{"compound": "orthorhombic AgCrO4", "space_group": "Pnma", "method": "r2SCAN+U", "atomic volume [Å3/atom]": 14.1}
{"compound": "orthorhombic GaNb3O9", "space_group": "Pmc21", "method": "DFT-HSE06", "calculated Eg [eV]": 4.09}
{"compound": "Mn16TeS15", "space_group": "I-43m", "method": "DFT-HSE06", "maximum on-site magnetic moment [Bohr magnetons]": 4.30, "Js [T]": 0.00, "energy of the lowest non-ferromagnetic order relative to the ferromagnetic state [meV per magnetic atom]": -125}
{"compound": "rhombohedral ordered AuIn0.5Al1.5(10-17)", "space_group": "R-3m", "method": "DFT-r2SCAN", "surface energy per unit area [J/m^2]": 0.95}
{"compound": "orthorhombic Lu2Mg3O6", "space_group": "Cmc21", "method": "DFT-HSE06", "calculated Eg [eV]": 5.72}
{"compound": "trigonal Al8C8La3", "space_group": "P-3m1", "method": "DFT-r2SCAN", "B0 [GPa]": 133}
{"compound": "BaSrTiO4", "space_group": "P4/nmm", "method": "DFT-HSE06", "calculated Eg [eV]": 3.48}
{"compound": "tetragonal Cu12Ga3Rh", "space_group": "P4/mmm", "method": "DFT-r2SCAN", "atomic volume [Å3/atom]": 12.1}
{"compound": "rhombohedral Bi4Br21Sb3", "space_group": "R-3", "method": "r2SCAN+rVV10", "B0 [GPa]": 11}
{"compound": "rhombohedral Ag3Cl4(0001)", "space_group": "R-3m", "method": "r2SCAN+rVV10", "surface energy per unit area [J/m^2]": 0.13}
{"compound": "orthorhombic Al2BaGe2", "space_group": "Pnma", "method": "r2SCAN+rVV10", "B0 [GPa]": 60}
{"compound": "monoclinic Au2Ir2PaRh", "space_group": "C2/m", "method": "DFT (LDA)", "net spin moment [μ_B/atom]": 0.00}
{"compound": "Mn2FeRh4Sn", "space_group": "Pmmn", "system": "(100) surface", "method": "DFT-r2SCAN", "workfunction [eV]": 4.51}
{"compound": "hexagonal IY", "space_group": "P-6m2", "system": "face: (0 0 1)", "method": "DFT-r2SCAN", "remark": "with most of the surface rearranged", "Wulff-averaged surface energy [J/m^2]": 0.49, "relative area of the most exposed facet family in the Wulff construction [%]": 57, "flatness of the equilibrium crystal shape": 1.3, "elongation of the equilibrium crystal habit": 1, "sphericity (Wulff construction)": 0.93, "5 nm particle formation energy [eV atom⁻¹]": -0.825}
{"compound": "orthorhombic B3BeGaO7(100)", "space_group": "C2221", "method": "DFT-r2SCAN", "surface energy per unit area [J/m^2]": 1.22}
{"compound": "triclinic Mo2O26W4Y5", "space_group": "P-1", "method": "r2SCAN+U", "formation energy per atom [eV atom⁻¹]": -2.73}
{"compound": "zircon-type O4SiZr", "system": "H interstitial defect", "method": "DFT-r2SCAN", "binding energy of an extra hydrogen atom to the host lattice [eV]": -3.15, "effective volume of one added hydrogen atom [Å³]": 5.6, "difference in total cell magnetic moment (with minus without one interstitial H atom) [Bohr magnetons]": 1}
{"compound": "CsRbW3Tc3Sb3Se3", "space_group": "P21/m", "method": "r2SCAN+rVV10", "atomic volume [Å3/atom]": 26.3}
{"compound": "monoclinic Cu2GaS3(30-1)", "space_group": "Cc", "method": "DFT-r2SCAN", "adsorption energy of intact H2O (r²SCAN) [eV]": -0.98}
{"compound": "trigonal C2CaN4Tl2", "space_group": "P-3m1", "method": "r2SCAN+rVV10", "net spin moment [μ_B/atom]": 0.00}
{"compound": "tetragonal Ag2Al5Ti", "space_group": "I4/mmm", "method": "DFT-r2SCAN", "G-modulus [GPa]": 61, "tensile modulus [GPa]": 152}
{"compound": "orthorhombic NiO8Ti3", "space_group": "Cmmm", "method": "r2SCAN+U", "atomic volume [Å3/atom]": 10.0}
{"compound": "In4Te3Se", "space_group": "P2/c", "system": "(001) surface", "method": "r2SCAN+rVV10", "surface energy per unit area [J/m^2]": 0.37}
{"compound": "monoclinic FO2V", "space_group": "P21/c", "method": "r2SCAN+U+rVV10", "G-modulus [GPa]": 29, "tensile modulus [GPa]": 63}